crystal; symmetry; functional; result
Sc3NiIr; Pmmn; r2SCAN; "quadrupole coupling size (Ir) 181 MHz; highest NQR line (Ir) 91.1 MHz"
Hg2OsCl8; C2/m; r²SCAN+rVV10; "quadrupole coupling size (Os) 177 MHz; highest NQR line (Os) 89.5 MHz"
CaAuIn; P-6m2; r2SCAN; "quadrupole coupling size (Au) 470 MHz; highest NQR line (Au) 235 MHz"
AuIr(SO4)2; C2/m; r2SCAN; "quadrupole coupling size (Ir) 128 MHz; highest NQR line (Ir) 64.0 MHz"
CsIrHF6; P1; r2SCAN; "quadrupole coupling size (Ir) 592 MHz; highest NQR line (Ir) 319 MHz"
ScAuAl2; Cmcm; r2SCAN; "quadrupole coupling size (Au) 316 MHz; highest NQR line (Au) 159 MHz"
MgAuZn4; Cmcm; r2SCAN; "quadrupole coupling size (Au) 194 MHz; highest NQR line (Au) 97.6 MHz"
K2EuCuCl6; P-1; r²SCAN+U+rVV10; "quadrupole coupling size (Cu) 36.3 MHz; highest NQR line (Cu) 18.2 MHz"
La4RuIr; C2/c; r2SCAN; "quadrupole coupling size (Ir) 158 MHz; highest NQR line (Ir) 89.2 MHz"
CeCuAsH; P-3m1; r2SCAN; "quadrupole coupling size (As) 19.3 MHz; highest NQR line (As) 9.66 MHz; field gradient Vzz (H) 0.31 ×10²¹ V/m²; field gradient's asymmetry (H) 0.00; quadrupole coupling size (H) 0.021 MHz; highest NQR line (H) 0.016 MHz"
Sr2Rh4AuSb3; P-4m2; r2SCAN; "quadrupole coupling size (Au) 58.7 MHz; highest NQR line (Au) 29.3 MHz"
Rb2BiAuCl6; P1; r²SCAN+rVV10; "quadrupole coupling size (Au) 494 MHz; highest NQR line (Au) 248 MHz"
Sr2TaVO6; P21/c; r²SCAN+U; "quadrupole coupling size (Ta) 884 MHz; highest NQR line (Ta) 184 MHz; field gradient Vzz (V) -8.90 ×10²¹ V/m²; field gradient's asymmetry (V) 0.14; quadrupole coupling size (V) 11.2 MHz; highest NQR line (V) 2.39 MHz"
La4Ga2N; C2/m; r2SCAN; "quadrupole coupling size (N) 0.102 MHz; highest NQR line (N) 0.097 MHz"
Ba2HgWO6; C2/m; r2SCAN; "quadrupole coupling size (Hg) 30.1 MHz; highest NQR line (Hg) 15.4 MHz"
Mg3RhIr2In3; P-62m; r2SCAN; "quadrupole coupling size (Ir) 20.1 MHz; highest NQR line (Ir) 10.0 MHz"
ScPd4Au; Cmmm; r2SCAN; "quadrupole coupling size (Au) 229 MHz; highest NQR line (Au) 114 MHz"
CaAu2In; P63/mmc; r2SCAN; "quadrupole coupling size (Au) 33.3 MHz; highest NQR line (Au) 16.7 MHz"
SrIr2Al2; I4/mmm; r2SCAN; "quadrupole coupling size (Ir) 151 MHz; highest NQR line (Ir) 75.5 MHz; field gradient Vzz (Al) -0.10 ×10²¹ V/m²; quadrupole coupling size (Al) 0.338 MHz; highest NQR line (Al) 0.102 MHz"
Ba8SrAu6; R-3; r²SCAN+rVV10; "quadrupole coupling size (Au) 61.8 MHz; highest NQR line (Au) 31.1 MHz"
Mg2Ir2Si3; C2/m; r2SCAN; "quadrupole coupling size (Ir) 209 MHz; highest NQR line (Ir) 111 MHz"
YPt6B2; P6/mmm; r2SCAN; "quadrupole coupling size (B) 0.114 MHz; highest NQR line (B) 0.057 MHz"
La6CuIn2; P-62m; r2SCAN; "quadrupole coupling size (In) 286 MHz; highest NQR line (In) 47.7 MHz"
TiIrAl; P63/mmc; r2SCAN; "quadrupole coupling size (Ir) 484 MHz; highest NQR line (Ir) 242 MHz"